{"formula": "cubic Cs2BiPaO6", "sg": "Fm-3m, No. 225", "xc": "DFT (r2SCAN)", "energy above the hull (EAH) [meV/atom]": 26, "atomisation energy per atom [eV/atom]": 4.95, "volumetric mass density [g/cc]": 8.05, "SOC-corrected formation energy [eV/atom]": -2.211}
{"formula": "monoclinic Ca5PuTe6", "sg": "C2/m, No. 12", "xc": "r2SCAN+rVV10", "DOS at EF [per eV per atom]": 0.38}
{"formula": "orthorhombic ScZr2FeCu2Al3", "sg": "Amm2, No. 38", "xc": "DFT (r2SCAN)", "DOS at EF [per eV per atom]": 0.56}
{"formula": "SrVP", "sg": "P4/nmm", "xc": "r2SCAN+rVV10", "maximum sphere-projected spin moment [Bohr magnetons]": 1.04}
{"formula": "triclinic KScGe2Cl8", "sg": "P-1, No. 2", "xc": "r2SCAN+rVV10", "in-plane effective electron mass m*e,∥ [m₀]": 2.5, "electron DOS mass mde [m₀]": 5.7, "effective DOS Nc (T = 300 K) [cm⁻³]": 3.4e+20, "E_CB2 − E_CB1 [eV]": 0.10, "effective mass of holes [m₀]": 2.4, "hole effective mass parallel to the layers [m₀]": 3.5}
{"formula": "rhombohedral Cr4Se3S3", "sg": "R3, No. 146", "xc": "DFT (r2SCAN)", "E_form [eV/atom]": -0.93}
{"formula": "orthorhombic Pd2Zn", "sg": "Pnma, No. 62", "xc": "DFT (r2SCAN)", "EFG tensor eigenvalue Vzz for Zn [×10²¹ V/m²]": 1.86, "asymmetry parameter of the electric field gradient at Zn": 0.16, "Zn quadrupolar coupling constant CQ (absolute value) [MHz]": 5.48, "frequency of the uppermost Zn NQR line [MHz]": 1.64}
{"formula": "monoclinic Ca3Cu4Sn4", "sg": "C2/m, No. 12", "xc": "DFT (r2SCAN)", "interband ε2 at 3 eV": 9.4, "interband ε2 at 5 eV": 6.1}